First-principles data

Within r²SCAN, Ti2Rb6O7 [P21/c] is found to have a convex hull distance ΔE_hull of 0.0 meV atom⁻¹, an energy of cohesion of 4.64 eV atom⁻¹ and a ρ of 3.75 g cm⁻³.
Within r²SCAN, Pt4Sr2LiGe3 [P-4m2] is found to have a magnitude of CQ(Sr) of 16.6 MHz and a highest Sr NQR frequency of 2.77 MHz.
VCrMg6O8 [P4/mmm] was studied in r2SCAN+U, where its ⟨V_Bader⟩(Mg) equals 4.5 Å^3, its ⟨V_Bader⟩(Cr) equals 9.0 Å^3, its ⟨V_Bader⟩(V) equals 9.4 Å^3 and its ⟨V_Bader⟩(O) equals 13.5 Å^3.
Within r²SCAN, PdIrY2Si4 [Amm2] is found to have a bulk modulus of 133 GPa.
Pb2PdSe2O6Cl2 [P21/c] was studied in r²SCAN, where its hole effective mass perpendicular to the ab plane equals 1.4 mₑ, its b-axis hole effective mass equals 2.0 mₑ and its hole effective mass along a equals 2.4 mₑ.
Y3MgRhIr2Sn2 [Amm2] was studied in r²SCAN, where its ⟨V_Bader⟩(Y) equals 15.3 Å^3, its ⟨V_Bader⟩(Mg) equals 7.1 Å^3, its ⟨V_Bader⟩(Rh) equals 26.8 Å^3, its ⟨V_Bader⟩(Ir) equals 31.8 Å^3 and its ⟨V_Bader⟩(Sn) equals 22.7 Å^3.
C11H18Cl3N3O3 [Pc] was studied in r2SCAN+rVV10, where its effective electron mass in the a direction equals 5.3 mₑ and its electron effective mass me* along the b direction equals 36 mₑ.
The 119Sn Mössbauer spectrum of Sn6Au3La2 [I4mm] was studied in r²SCAN, where its average Mössbauer isomer shift (IS) referenced to CaSnO3 or SnO2 equals 2.14 mm/s.
RuSrSbO6 [P312] was studied in r²SCAN, where its convex hull distance ΔE_hull equals 22 meV atom⁻¹, its energy of cohesion equals 4.93 eV atom⁻¹, its ρ equals 5.27 g cm⁻³ and its SOC-corrected formation energy equals -1.847 eV atom⁻¹.
MoPb2NaF8 [P2/m] was studied in HSE, where its highest Mo on-site moment magnitude within atom-centered spheres equals 1.75 μB.
Within r²SCAN, Ni4Y3B4N3 [I4/mmm] is found to have an average volume per atom of 11 Å³ per atom.
C7H8BrNO [P-1] was studied in r2SCAN+rVV10, where its E_form equals -0.2 eV atom⁻¹.
CuNi4Ca [F-43m] was studied in r²SCAN, where its net magnetic moment μ equals 0.3 μB/atom.
Within r2SCAN shifted to the HSE06 gap, Zn3LaP3 [P63/mmc] is found to have a calculated energy difference ΔE (absorption onset minus band gap) of 1.23 eV, a direct absorption onset at α = 10 μm⁻¹ of 2.12 eV, an optical absorption coefficient for vertical transitions at a wavelength of 589 nm of 9.4 per μm and an ideal solar cell efficiency η (thickness L = 0.5 μm, direct absorption) of 5.7 %.
Within r²SCAN, Ca5Sn4 [C2/m] is found to have an average Bader charge of Ca of 1.34 e and an average Bader charge of Sn of -1.67 e.
Within r2SCAN+rVV10, SrLaAsTe [R3m] is found to have a calculated SOC-corrected minimum direct gap of 1.43 eV.